Simulation summary

When ZrRh₃B (space group Pm3̄m, #221) is calculated with DFT-r2SCAN, the modulus of rigidity is 106 GPa and the Young's modulus is 276 GPa. We ran DFT-r2SCAN on Y3BCl3 (space group I4132) and found that its modulus of rigidity is 34 GPa and its Young's modulus is 81 GPa. When NiZr2S4 (space group C2/m) is calculated with DFT-r2SCAN, the modulus of rigidity is 43 GPa and the Young's modulus is 111 GPa. When Y₄ZnTe₃ (space group Cmcm, #63) is calculated with r²SCAN+rVV10, the modulus of rigidity is 34 GPa and the Young's modulus is 87 GPa.